Computed values

gaseous GaClI (name: chloroiodogallium) was studied in ωB97M-V//ωB97X-D3(BJ), where its I 5p share of the extra electron's orbital in the relaxed anion equals 38 %, its Ga 4s share of the extra electron's orbital in the relaxed anion equals 33 %, its Ga 4p share of the extra electron's orbital in the relaxed anion equals 13 %, its Cl 3p share of the extra electron's orbital in the relaxed anion equals 13 % and its root-mean-square radius of the extra electron's orbital in the relaxed anion equals 2.4 Å.
Within ωB97M-V//ωB97X-D3(BJ), gaseous CoOI2 (name: diiodooxocobalt) is found to have a I 5p share of the extra electron's orbital in the relaxed anion of 84 %, a Co 3d share of the extra electron's orbital in the relaxed anion of 11 %, a O 2p share of the extra electron's orbital in the relaxed anion of 5 % and a root-mean-square radius of the extra electron's orbital in the relaxed anion of 2.6 Å.
gaseous BFI (name: fluoroiodoboron) was studied in ωB97M-V//ωB97X-D3(BJ), where its I 5p share of the extra electron's orbital in the relaxed anion equals 67 %, its B 2s share of the extra electron's orbital in the relaxed anion equals 16 %, its B 2p share of the extra electron's orbital in the relaxed anion equals 12 % and its root-mean-square radius of the extra electron's orbital in the relaxed anion equals 2.1 Å.